Computed values

Formula	Symmetry	Case	Method	Remark	Result
W2MoSe2Te4	P3m1	neutral Te-on-Se antisite (site 1 of 2), 36-atom cell, from the pure elements	rev-vdW-DF2	-	formation energy 0.63 eV
Sc₆ZnBi₂	P-62m	Zn_Bi× defect, 27 atoms/cell	r2SCAN	-	mean outward shift of the defect site's first shell of neighbours -0.086 Å; largest shift of a host atom 0.119 Å
Cs₅AuAs₂	R-3m	Zn_Au defect, substituted fraction x = 1/4	HSE06	-	calculated widest gap near the Fermi level 1.100 eV; calculated gap between filled and empty levels 0.000 eV
(100)-oriented WCoPt₂ surface	I4/mmm	5.7 Å thin film	HSE06	-	work function 5.23 eV
SrPd5Bi2	Immm	(001) surface, 17.2 Å film	r2SCAN+SOC	doubtful: it includes the strain energy of another functional's geometry	surface energy 0.88 J/m2
ScSbTe₃	Pnma	-	PBEsol	-	calculated smallest direct gap 0.680 eV
CV2	P-3m1	Cl substituting for C, 1 in 9	r2SCAN+SOC	-	density of states within about 0.4 eV of the Fermi level 0.588 states/eV per atom
(11-20)-oriented AgAl₆ surface	R-3m	4.3 Å thin film	r2SCAN+D3(BJ)-ATM	-	calculated band gap 0.00 eV
Nb₂Sn	I4/mmm	-	HSE06	-	density of states within about 0.2 eV of the Fermi level 0.329 states/eV per atom; mean Fermi velocity 5.626 10⁵ m/s
GaAlNP	Pmn2₁	Nᵢ× defect, 32-atom supercell, elemental reference states	PBEsol	-	formation energy 0.66 eV
Ta₆CoC₃S₆	C2/m	v_S× defect (site 2 of 2), 32 atoms/cell	r2SCAN	-	density of states within about 0.4 eV of the Fermi level 0.277 states/eV per atom; spin polarisation near the Fermi level -10.76 %; net spin moment of the cell 3.83 μB; largest spin moment on one atom 1.820 μB
Ti5MoC4Si2	P3m1	neutral Ti-on-Mo antisite, 48-atom cell, from the pure elements	PBEsol	doubtful	formation energy -1.13 eV
InS	R-3m	sheet, 1 layer	HSE06+D3	-	electron effective mass 0.24 m_e
Ca2RuZn6	P-3m1	-	PBEsol	-	lowest optical phonon at the zone centre (negative if imaginary) 86.98 cm⁻¹
PdGeS₃	C2/m	Si_Ge defect, substituted fraction x = 1/6	HSE06	-	calculated widest gap near the Fermi level 2.259 eV; calculated gap between filled and empty levels 2.259 eV
V2TaMoS8	Pmm2	-	rVV10	-	density of states within about 0.4 eV of the Fermi level 0.463 states/eV per atom; spin polarisation near the Fermi level -18.51 %; largest spin moment on one atom 0.857 μB